Calculated properties

According to PET-OMat-S (machine-learned potential), AgCuAl$_{3}$ (P3m1) (-2.4% (0001) biaxial strain) has an E(ε) − E(0) of 10.04 meV atom⁻¹ and an avg. in-plane stress (+ = tension) of -4.192 GPa.
At the SevenNet-0 (machine-learned potential) level, Sr$_{2}$TiRuO$_{6}$ (P4/mmm) (-2.25% (001) biaxial strain) shows an E(ε) − E(0) of 11.58 meV atom⁻¹ and an avg. in-plane stress (+ = tension) of -7.035 GPa.
At the RPBE level, a freestanding sheet of TiSTe (under an in-plane biaxial strain of +2%) shows an E(ε) − E(0) of 4.083 meV atom⁻¹ and an avg. in-plane σ$_{2D}$ (tension > 0) of 1.276 N/m.
According to DFT-PBEsol, In$_{3}$Cu$_{5}$O$_{4}$ (Cm) (-2% (010) biaxial strain) has an E(ε) − E(0) of 3.202 meV atom⁻¹ and an avg. in-plane stress (+ = tension) of -1.519 GPa.
According to PET-OMAD-S+D3(BJ) (machine-learned potential), Ba2ZrPbO6 (P4/mmm) (+3% uniaxial strain along [001], other dimensions held) has an E(ε) − E(0) of 10.23 meV atom⁻¹ and a uniaxial stress (tension positive) of 6.936 GPa.
At the DFT-PBE level, ZnTe (+2.4% (001) biaxial strain) shows an E(ε) − E(0) of 5.915 meV atom⁻¹ and an avg. in-plane stress (+ = tension) of 1.350 GPa.
At the GFN1-xTB (tight binding) level, W$_{3}$MoS$_{3}$Se$_{5}$ (Cm) (+0.8% (100) biaxial strain) shows an E(ε) − E(0) of 1.466 meV atom⁻¹ and an avg. in-plane stress (+ = tension) of 1.574 GPa.
According to DFT-r2SCAN, LuPdIn (P$\bar{6}$2m) ((0001) in-plane biaxial strain of +2%, no out-of-plane cell relaxation) (remark: doubtful) has an E(ε) − E(0) of 11.98 meV atom⁻¹.
According to MACE-MPA-0 (machine-learned potential), WCoPtNi (Pmmm) (+1.6% (001) biaxial strain) has an E(ε) − E(0) of 7.980 meV atom⁻¹ and an avg. in-plane stress (+ = tension) of 5.815 GPa.
According to PET-OMat-S (machine-learned potential), Si$_{3}$Ge$_{5}$ (Pmm2) (+1.5% (100) biaxial strain) has an E(ε) − E(0) of 4.690 meV atom⁻¹ and an avg. in-plane stress (+ = tension) of 2.230 GPa.
At the DFT-PBE level, wurtzite BN (uniaxially strained by -1% along [1$\bar{1}$00]) shows an E(ε) − E(0) of 1.734 meV atom⁻¹ and a uniaxial stress (tension positive) of -9.226 GPa.
At the DFT-r2SCAN level, a freestanding sheet of In$_{2}$TeSe (in-plane uniaxial ε = +2%, ⊥ shortest lattice translation) shows an E(ε) − E(0) of 2.253 meV atom⁻¹ and a 2D uniaxial stress σ (positive in tension) of 0.941 N/m.